Computed values

According to r2SCAN+rVV10, an isolated slab with 6 metal-atom layers built from bulk P21/c HfO2 in the (001) orientation (double-sided H2O adsorption, 2 per side per 26 Å² cell) (remark: not checked against measurements) has a mean bond length of OH bound to 2 cations (at the surface) of 2.17 Å, a mean Bader charge of OH bound to 2 cations (at the surface) of -0.70 e, a mean bond length of H2O bound to 1 cation (at the surface) of 2.33 Å and a mean Bader charge of H2O bound to 1 cation (at the surface) of 0.02 e. At the r2SCAN+rVV10 level, an isolated slab with 5 metal-atom layers built from bulk P21/c ZrO2 in the (111) orientation (double-sided H2O adsorption, 6 per side per 49 Å² cell) (remark: not checked against measurements) shows a mean bond length of OH bound to 2 cations (at the surface) of 2.14 Å, a mean Bader charge of OH bound to 2 cations (at the surface) of -0.69 e, a mean Bader charge of H2O bound to no cations (at the surface) of 0.00 e, a mean bond length of H2O bound to 1 cation (at the surface) of 2.33 Å and a mean Bader charge of H2O bound to 1 cation (at the surface) of -0.01 e.